[DLPNO-CCSD(T)/CBS//B3LYP-D4 plus ωB97M-V/SMD solvation] Ge-Si bond breaking by H2O in the water-solvated Ge(SiH3)(OH)2-SiH3 cluster model of SiGe, direct path (no adduct), 1 extra explicit water, pure water (remark: this method missed its lab check; the change with temperature is unreliable; ωB97M-V's barriers for Ge and SiGe are far above those from measured etch rates): decadic logarithm of the Eyring–Polanyi rate per bond in s⁻¹ at 80 °C in neat water = -15.1, decadic logarithm of the Eyring–Polanyi rate per bond in s⁻¹ at 160 °C in neat water = -11.1
[PBE0-D3(BJ)/SMD//B3LYP-D4] the aqueous cleavage of the Ga-O bond of Ga(OH)2(H2O)-OIn(OH)2(H2O) (a cluster model of an oxide of In, Ga, Zn or Sn, such as IGZO or ITO) by H3PO4, 3 further explicit waters, etchant at 1 mol/L, a path on which the metal first binds the new group (remark: this method missed its lab check; the change with temperature is unreliable; the metal has fewer neighbors than in many solids, so may react far more easily than its film; the metal may hold too few waters; ωB97M-V's barriers on metals are below measured ones; forms with a further bridge, which can be much lower, were left out): log10(k_Eyring/s⁻¹) per bond at 80 °C with 1 mol/L etchant = 5.8, log10(k_Eyring/s⁻¹) per bond at 160 °C with 1 mol/L etchant = 7.3
[LC-ωPBE-D3(BJ)/SMD//B3LYP-D4] the aqueous cleavage of the B-O bond of BF2-OSi(OH)3 (a cluster model of borosilicate glass) by HF with H3PO4, 3 further explicit waters, etchant at 1 mol/L, its parts already together, associative path (remark: this method missed its lab check; the change with temperature is unreliable; rough, as its top isn't a saddle): log10 k (Eyring, per bond, k in s⁻¹, 80 °C, 1 M preassociated etchant) = 0.2, log10 k (Eyring, per bond, k in s⁻¹, 160 °C, 1 M preassociated etchant) = 2.9
[PBE0-D3(BJ)/SMD//B3LYP-D4] Zr–O bond cleavage in Zr(OH)3-OZr(OH)3 (a cluster model of ZrO2) by HF in aqueous solution, plus 4 explicit H2O, etchant conc. 1 M, route beginning with attachment of the incoming group to the metal (remark: this method missed its lab check; the change with temperature is unreliable; the metal has fewer neighbors than in many solids, so may react far more easily than its film; the metal may hold too few waters; ωB97M-V's barriers on metals are below measured ones; forms with a further bridge, which can be much lower, were left out): log10(k_Eyring/s⁻¹) per bond at 80 °C with 1 mol/L etchant = 5.8
[ωB97M-V/C-PCM//B3LYP-D4] aqueous oxidation of the Ge-Ge bond of GeH3-GeH3 (a cluster model of germanium) by H2O2, single-step oxidation in 1 M etchant, 3 extra water molecules treated explicitly (remark: this method missed its lab check; ωB97M-V's barriers for Ge and SiGe are far above those from measured etch rates): log10(k_Eyring/s⁻¹) per bond at 25 °C with 1 mol/L etchant = -17.7
[PBE0-D3(BJ)/SMD//B3LYP-D4] the aqueous cleavage of the Si-N bond of SiF3-NHSiH3 (a cluster model of silicon nitride) by OH⁻, 4 further explicit waters, etchant at 1 mol/L, associative path (remark: this method missed its lab check; the change with temperature is unreliable; ωB97M-V's Si-N barriers are far below those from measured etch rates): log10(k_Eyring/s⁻¹) per bond at 80 °C with 1 mol/L etchant = 5.4
[DLPNO-CCSD(T)/CBS//B3LYP-D4 plus ωB97M-V/SMD solvation] Si–O bond hydrolysis of Si(OH)3-OH in water, with 1 more explicit water, in pure H2O, adduct-forming associative path (remark: this method missed its lab check; the change with temperature is unreliable): decadic logarithm of the Eyring–Polanyi rate per bond in s⁻¹ at 80 °C in neat water = -5.5, decadic logarithm of the Eyring–Polanyi rate per bond in s⁻¹ at 160 °C in neat water = -3.6
[LC-ωPBE-D3(BJ)/SMD//B3LYP-D4] the aqueous cleavage of the Si-O bond of SiH3-OH by acid hydrolysis with H3O⁺, 3 further explicit waters, etchant at 1 mol/L, associative path (remark: this method missed its lab check; the change with temperature is unreliable; probably too high, as the hydronium must stay beside the bond): log10(k_Eyring/s⁻¹) per bond at 80 °C with 1 mol/L etchant = 4.4, log10(k_Eyring/s⁻¹) per bond at 160 °C with 1 mol/L etchant = 4.6
[r2SCAN-D4/SMD//B3LYP-D4] the aqueous cleavage of the Si-Si bond of SiF3-SiH(SiH3)2 (a cluster model of silicon) by HF2⁻, 3 further explicit waters, etchant at 1 mol/L, associative path (remark: this method missed its lab check; the change with temperature is unreliable): log10(k_Eyring/s⁻¹) per bond at 80 °C with 1 mol/L etchant = 6.7
[ωB97M-V/C-PCM//B3LYP-D4] reaction of GeH3-H with aqueous H3O⁺ that breaks the Ge-H bond by acid hydrolysis, direct reaction in 1 M etchant without forming an adduct, 3 extra explicit solvent waters (remark: this method missed its lab check; the change with temperature is unreliable; ωB97M-V's barriers for Ge and SiGe are far above those from measured etch rates): log10(k_Eyring/s⁻¹) per bond at 80 °C with 1 mol/L etchant = -10.2, log10(k_Eyring/s⁻¹) per bond at 160 °C with 1 mol/L etchant = -7.2
[PBE0-D3(BJ)/SMD//B3LYP-D4] the aqueous oxidation of the Ge-Si bond of GeH(SiH3)2-SiH3 (a cluster model of SiGe) by H2O2 with NH3, 3 further explicit waters, etchant at 1 mol/L, its parts already together, multistep oxidation (remark: this method missed its lab check; the change with temperature is unreliable; ωB97M-V's barriers for Ge and SiGe are far above those from measured etch rates): log10 k (Eyring, per bond, k in s⁻¹, 80 °C, 1 M preassociated etchant) = 0.7
[r2SCAN-D4/SMD//B3LYP-D4] Ga–N bond cleavage in Ga(NH2)2(NH3)-NHGa(NH2)2(NH3) (a cluster model of GaN) by HF in aqueous solution, plus 3 explicit H2O, etchant conc. 1 M, route beginning with attachment of the incoming group to the metal (remark: this method missed its lab check; the change with temperature is unreliable; the metal has fewer neighbors than in many solids, so may react far more easily than its film; the metal may hold too few waters; ωB97M-V's barriers on metals are below measured ones; forms with a further bridge, which can be much lower, were left out): log10(k_Eyring/s⁻¹) per bond at 80 °C with 1 mol/L etchant = 3.9
[LC-ωPBE-D3(BJ)/SMD//B3LYP-D4] the aqueous cleavage of the Ga-O bond of Ga(OH)2(H2O)-OGa(OH)2(H2O) (a cluster model of Ga2O3) by H3PO4, 3 further explicit waters, etchant at 1 mol/L, a path on which the metal first binds the new group (remark: this method missed its lab check; the change with temperature is unreliable; the metal has fewer neighbors than in many solids, so may react far more easily than its film; the metal may hold too few waters; ωB97M-V's barriers on metals are below measured ones; forms with a further bridge, which can be much lower, were left out): log10(k_Eyring/s⁻¹) per bond at 80 °C with 1 mol/L etchant = 9.5, log10(k_Eyring/s⁻¹) per bond at 160 °C with 1 mol/L etchant = 9.3
[DLPNO-CCSD(T)/CBS//B3LYP-D4 plus ωB97M-V/SMD solvation] Si-N bond breaking in silicon nitride (modeled by the cluster SiH(OH)2-NHSiH3) by an aqueous etchant of HF plus HCl, with 3 extra water molecules treated explicitly, 1 mol L⁻¹ preassembled etchant, via an associative pathway (remark: this method missed its lab check; the change with temperature is unreliable; ωB97M-V's Si-N barriers are far below those from measured etch rates): log10 k (Eyring, per bond, k in s⁻¹, 80 °C, 1 M preassociated etchant) = 7.7
[DLPNO-CCSD(T)/CBS//B3LYP-D4 plus ωB97M-V/SMD solvation] the aqueous cleavage of the Zr-N bond of ZrF3-NH2 (a cluster model of the oxidised surface of a nitride of Zr) by HF, 3 further explicit waters, etchant at 1 mol/L, a path on which the metal first binds the new group (remark: this method missed its lab check; the change with temperature is unreliable; the metal has fewer neighbors than in many solids, so may react far more easily than its film; the metal may hold too few waters; ωB97M-V's barriers on metals are below measured ones): log10(k_Eyring/s⁻¹) per bond at 80 °C with 1 mol/L etchant = 6.3
[LC-ωPBE-D3(BJ)/SMD//B3LYP-D4] rupture of the Ge–O linkage of GeF3–OSi(OH)3 (a molecular model of germanium silicate) on reaction with HF in water, associative attack at 1 molar etchant, with 3 more water molecules included explicitly (remark: this method missed its lab check; the change with temperature is unreliable): log10(k_Eyring/s⁻¹) per bond at 80 °C with 1 mol/L etchant = 6.5
[r2SCAN-D4/SMD//B3LYP-D4] cleavage of the Y–O bond by aqueous F⁻ in the YF2(H2O)-OY(OH)2(H2O) cluster model of Y2O3, plus 3 explicit H2O, etchant conc. 1 M, route beginning with attachment of the incoming group to the metal (remark: this method missed its lab check; the change with temperature is unreliable; the metal has fewer neighbors than in many solids, so may react far more easily than its film; the metal may hold too few waters; ωB97M-V's barriers on metals are below measured ones; forms with a further bridge, which can be much lower, were left out): log10(k_Eyring/s⁻¹) per bond at 80 °C with 1 mol/L etchant = 7.7
[r2SCAN-D4/SMD//B3LYP-D4] aqueous cleavage of the Si-O bond of Si(OSi(OH)3)F2-OSi(OH)3 (a cluster model of SiO2) by acid hydrolysis with H3O⁺, associative attack at 1 molar etchant, with 3 more water molecules included explicitly (remark: this method missed its lab check; the change with temperature is unreliable; probably too high, as the hydronium must stay beside the bond): log10(k_Eyring/s⁻¹) per bond at 80 °C with 1 mol/L etchant = 0.6, log10(k_Eyring/s⁻¹) per bond at 160 °C with 1 mol/L etchant = 0.7
[LC-ωPBE-D3(BJ)/SMD//B3LYP-D4] aqueous oxidation of the Si-H bond of Si-H at a corner of a ten-atom cage cut from silicon and capped with H, as on a (111) face (a cluster model of silicon) by ClO⁻, 3 additional explicit water molecules, 1 M etchant, stepwise oxidation (remark: this method missed its lab check; the change with temperature is unreliable; only the oxidant's O transfer was searched, and its Cl transfer may be much faster): log10(k_Eyring/s⁻¹) per bond at 80 °C with 1 mol/L etchant = -6.9
[r2SCAN-D4/SMD//B3LYP-D4] Ge–Si bond cleavage in Ge(SiH3)(OH)2-SiH3 (a cluster model of SiGe) by HF2⁻ in aqueous solution, associative attack at 1 molar etchant, with 6 more water molecules included explicitly (remark: this method missed its lab check; the change with temperature is unreliable; ωB97M-V's barriers for Ge and SiGe are far above those from measured etch rates): log10(k_Eyring/s⁻¹) per bond at 80 °C with 1 mol/L etchant = -8.5
[ωB97M-V/C-PCM//B3LYP-D4] nucleophilic cleavage of the Si–O bond in Si(OH)F2-OH by aqueous F⁻, associative attack at 1 molar etchant, with 3 more water molecules included explicitly (remark: this method missed its lab check; the change with temperature is unreliable): log10(k_Eyring/s⁻¹) per bond at 80 °C with 1 mol/L etchant = 1.3
[LC-ωPBE-D3(BJ)/SMD//B3LYP-D4] aqueous cleavage of the Si-O bond of Si(OH)3-OAs(OH)2 (a cluster model of arsenic-doped oxide) by H3PO4 with H3O⁺, with 3 extra water molecules treated explicitly, 1 mol L⁻¹ preassembled etchant, via an associative pathway (remark: this method missed its lab check; the change with temperature is unreliable): log10 k (Eyring, per bond, k in s⁻¹, 80 °C, 1 M preassociated etchant) = 3.1, log10 k (Eyring, per bond, k in s⁻¹, 160 °C, 1 M preassociated etchant) = 2.9
[LC-ωPBE-D3(BJ)/SMD//B3LYP-D4] Ge–Si bond scission in aqueous Ge(SiH3)3-SiH3, a molecular model of SiGe, by H2O with the aid of NH3, direct reaction in 1 M etchant without forming an adduct, 3 extra explicit solvent waters (remark: this method missed its lab check; the change with temperature is unreliable; ωB97M-V's barriers for Ge and SiGe are far above those from measured etch rates): log10(k_Eyring/s⁻¹) per bond at 80 °C with 1 mol/L etchant = -18.0
[LC-ωPBE-D3(BJ)/SMD//B3LYP-D4] aqueous-phase reaction of OH⁻ and N(CH3)4⁺ with the silicon cluster model SiH2(OH)-SiH3 that breaks the Si–Si bond, with 3 extra water molecules treated explicitly, 1 mol L⁻¹ preassembled etchant, via an associative pathway (remark: this method missed its lab check; the change with temperature is unreliable): log10 k (Eyring, per bond, k in s⁻¹, 80 °C, 1 M preassociated etchant) = 4.3